Computed values

Task: estimate the r2SCAN meta-GGA result for the Ge_Ga defect (next to 1 N and 3 P) in Al2Ga4NP5 (C2) (12.5% Ge doping) (remark: doubtful: the cell may not be fully relaxed).
Answer: lattice constant a 5.333 Å, lattice constant b 15.68 Å, lattice constant c 5.317 Å, mean distance from the doped site to its 4 nearest neighbours 2.303 Å and change in volume per atom 0.646 %

Task: estimate the r2SCAN meta-GGA result for Mn substituting for Ti in delta-TiH2 (Fm-3m) (1 in 8).
Answer: substitution energy 1.4 eV

Task: estimate the DFT (PBEsol) result for NiPd (P4mm).
Answer: lattice constant a 2.662 Å and lattice constant c 10.65 Å

Q: What does PBE+D3(BJ) give for the silver gallium bromide AgGaBr4 (C2/m)?
A: The hole mass (harmonic mean over directions) is 1.077 m_e.

Task: estimate the DFT (PBEsol) result for the N_O defect in cubic antiperovskite ClLi3O (1 in every 8 substituted).
Answer: net spin moment of the cell 1 μB and largest spin moment on one atom 0.587 μB

Task: estimate the rev-vdW-DF2 result for ordered W0.75Mo0.25Ge0.25Si1.75 (Pm).
Answer: density of states within about 0.4 eV of the Fermi level 0.139 states/eV per atom

Q: What does DFT (PBEsol) give for ordered K0.5Na0.25Li0.25TaO3 (Amm2) (remark: doubtful)?
A: The hole mass (harmonic mean over directions) is 1.692 m_e.

Q: What does PBE+D3(BJ) give for TaWS4 (C2/m)?
A: The energy of formation is -1.1 eV/atom.

Task: estimate the r2SCAN+D3(BJ) result for the vanadium tin sulfide VSnS4 (C2/m).
Answer: energy of formation -0.8 eV/atom

Task: estimate the r2SCAN meta-GGA result for the neutral V_Ge defect in C3GeSi4 (Amm2) (32-atom simulation cell).
Answer: mean outward shift of the defect site's first shell of neighbours -0.256 Å and largest shift of a host atom 0.442 Å

Task: estimate the rev-vdW-DF2 result for a neutral Mo vacancy (next to 6 Te) in Mo2STe3 (P3m1) (24-atom cell, from the pure elements).
Answer: defect formation energy 2.8 eV

Task: estimate the r2SCAN+D4 result for a (110)-oriented ordered Mg0.75Zn0.25O surface (P4/mmm) (6.3 Å slab).
Answer: ionization energy 4.9 eV

Task: estimate the DFT-LDA result for the (100) surface of SnGeSi (C2/m) (18.6 Å film, hydrogen-capped).
Answer: electron affinity 4.3 eV

Task: estimate the PET-MAD-S 1.6 (machine-learned potential) result for the (010) surface of WMoGeSi3 (Amm2) (4.6 Å film).
Answer: surface energy 2.0 J/m2

Q: What does PET-OMat-S (machine-learned potential) give for ordered Cd0.2Zn0.8Te0.3S0.3Se0.4 (Pm)?
A: The bulk modulus is 51 GPa.

Task: estimate the DFT (PBE) result for the neutral Li_Na defect in ordered Na0.5Li0.5YO2 (P21) (pure-element reservoirs, 32-atom supercell) (remark: doubtful: it includes the strain energy of another functional's geometry).
Answer: defect formation energy -0.7 eV